Calculations on ZnCu$_2$ [Immm, no. 71] with DFT (r2SCAN) yield a formation energy of -0.1 eV/atom.
Calculations on CaNBr [C2/m, no. 12] with r²SCAN+rVV10 yield a formation energy of -1.5 eV/atom.
With DFT (r2SCAN), we obtain for KYTe$_2$O$_6$ [P2$_1$/c, no. 14] a net magnetic moment of 0.0 μB/atom.
With r²SCAN+rVV10, we obtain for Be(OH)F [R3] a net magnetic moment of 0.0 μB/atom.
Calculations on Zn$_2$SrF$_6$ [P$\bar{3}$1m, no. 162] with DFT (r2SCAN) yield a volume of 14 Å³/atom.
With DFT (r2SCAN), we obtain for CdMgCaN$_2$ [P3m1, no. 156] a density-of-states mass of the electrons of 0.16 mₑ, an electron mass in the lightest direction of 0.12 mₑ, an electron mass in the heaviest direction of 0.19 mₑ, an electrons' distance to the next band at their edge of 4.00 eV, a density-of-states mass of the holes of 2.50 mₑ and a hole mass in the lightest direction of 1.32 mₑ.
Calculations on BeKBO$_3$ [P6$_3$/m, no. 176] with r²SCAN+rVV10 yield a net magnetic moment of 0.0 μB/atom.
Calculations on Ru$_2$Tc [P6$_3$/mmc, no. 194] with DFT (r2SCAN) yield a volume of 14 Å³/atom.
Calculations on MoTi$_3$Y$_2$O$_{12}$ [P2$_1$, no. 4] with DFT (r2SCAN) yield a density of 4.92 g/cm³, an energy above competing phases of 1 meV/atom and a cohesive energy of 6.73 eV/atom.
Calculations on SnRhMg [F$\bar{4}$3m, no. 216] with DFT (r2SCAN) yield a share of sunlight that a flat surface absorbs of 28 %, a plasmonic quality −ε1/ε2 at 633 nm of 0.82, a reflectance at 633 nm of 63 %, a transmittance of daylight through a film 10 nm thick of 39 %, a contrast of the reflectance between polarisations at 633 nm of 0 points and a redness a* less yellowness b* of -5.
With DFT (r2SCAN), we obtain for AlBaSi$_3$ [I4mm, no. 107] a width of the hyperbolic range of photon energy of 1.00 eV, a chroma C* of 6, a lightness L* of 77, a redness a* of 1, a yellowness b* of -6 and a least plasma energy over polarisations of 1.48 eV.
With r²SCAN+D4, we obtain for ScS$_2$C$_2$N$_2$Cl [C2/m, no. 12] a density of 1.87 g/cm³ and an energy above competing phases of 219 meV/atom.